Task: estimate the DFT-LDA result for a two-dimensional crystal of PbMgO2 in #99 (number of layers: 1).
Answer: computed band gap 2.87 eV

Q: What does DFT (PBEsol) give for Y2LaScSi4O14 in C2?
A: The computed band gap is 4.69 eV.

Task: estimate the DFT (PBE) result for HfWO4 in P-1 (remark: without LO-TO splitting).
Answer: highest Γ-point phonon frequency 707 cm⁻¹

Task: estimate the HSE06 hybrid DFT result for TiSnSi8C10 in Pm (remark: doubtful: it includes the strain energy of another functional's geometry).
Answer: mixing energy relative to SnSi4C5 and TiSi4C5 in the R3m structure -14.61 meV atom⁻¹

Q: What does DFT (PBE) give for a (100) slab of WGeSi in #65 (thickness t = 9.3 Å)?
A: The E_vac − EF is 4.40 eV.

Task: estimate the DFT (PBEsol) result for a (100) slab of β-NaFeO2-type GaLiS2 (thickness t = 9.8 Å).
Answer: average distance from each atom to its closest neighbor 2.263 Å, geometric slab thickness excluding atomic radii 8.166 Å and closest atom–atom distance 2.195 Å

Task: estimate the DFT (PBEsol) result for the (010) surface of InAl3N4 in Cm (8.0 Å film).
Answer: computed band gap 1.64 eV

Q: What does PET-OMat-S (machine-learned potential) give for Al2Ga3P2As3 in #44?
A: The G_VRH is 42.20 GPa, the polycrystalline Young's modulus (Hill) is 104.8 GPa, the isotropic Poisson ratio (VRH) is 0.242 and the Vickers hardness predicted by an empirical model is 6.372 GPa.

Q: What does optB86b-vdW give for the neutral copper interstitial in MoSi2C3 in #156 (relative to the pure elements, supercell of 24 atoms) (remark: doubtful: it includes the strain energy of another functional's geometry)?
A: The ΔEf is 2.74 eV.

Task: estimate the r2SCAN meta-GGA result for the neutral oxygen self-interstitial in Hf2AgLaO6 in #31 (relative to the pure elements, supercell of 40 atoms) (remark: doubtful: it includes the strain energy of another functional's geometry).
Answer: ΔEf 0.85 eV

Task: estimate the PBEsol+D3 result for a (100) slab of SiC in #51 (thickness t = 9.0 Å).
Answer: electron affinity (EA) 4.16 eV
Experiment gives SiC (4H, P63mc) an electron affinity of 3.17 eV.

Q: What does rev-vdW-DF2 give for a (100) slab of NbP2 in #12 (thickness t = 7.7 Å)?
A: The computed band gap is 0.00 eV.

Q: What does BLYP give for substitutional titanium on the hafnium site in HfN in #225 (1 out of 16)?
A: The electronic density of states near the Fermi level (within about 0.4 eV) is 0.288 states/eV per atom.

Task: estimate the MEAM (force field) result for a (110) slab of NiCoFe in #107 (thickness t = 3.5 Å).
Answer: surface energy per unit area 2.04 J/m^2

Task: estimate the DFT (PBEsol) result for anti-ThCr2Si2-type BiGd2O2.
Answer: maximum site-projected spin moment 6.764 Bohr magnetons

Q: What does DFT (PBEsol) give for a slab model of the (110) surface of InAs (thickness: approx. 13 Å)?
A: The ionisation energy is 4.85 eV.

Q: What does DFT (PBEsol) give for RuTaTi2O8 in #71?
A: The total magnetic moment per atom is 0.06 μB/atom.

Task: estimate the DFT-LDA result for a (10-10) slab of breithauptite (NiSb) in #194 (thickness t = 6.8 Å).
Answer: E_vac − EF 4.80 eV

Q: What does PET-OMAD-S (machine-learned potential) give for ZrHfCN in I-4m2?
A: The compression modulus is 236 GPa.

Task: estimate the GFN1-xTB (tight binding) result for substitutional arsenic on the sulfur site (site 2 of 3) in ordered WS1.5Se0.5 in #156 (1 out of 12).
Answer: computed maximum bandgap in the neighbourhood of the Fermi energy 0.682 eV and computed gap between the highest occupied and lowest unoccupied levels 0.000 eV

Task: estimate the DFT (PBE) result for a (100) slab of AlCu3 in #59 (thickness t = 6.4 Å).
Answer: E_vac − EF 4.72 eV

Q: What does PBE+D3(BJ) give for a sheet of 4H-CdI2 in P63mc (3 layers)?
A: The electron effective mass m* is 0.44 m0.

Task: estimate the SCAN result for the neutral hafnium self-interstitial in Sn2AgIrHf2 in #160 (relative to the pure elements, supercell of 24 atoms) (remark: doubtful: it includes the strain energy of another functional's geometry).
Answer: ΔEf 2.53 eV

Task: estimate the PBE+D3(BJ) result for the (110) surface of zinc-blende GaP in F-43m (5.8 Å film) (remark: doubtful: it includes the strain energy of another functional's geometry).
Answer: surface energy per unit area 1.10 J/m^2
When it is measured, the surface energy is 1.9 J/m² (zinc-blende, (110) face).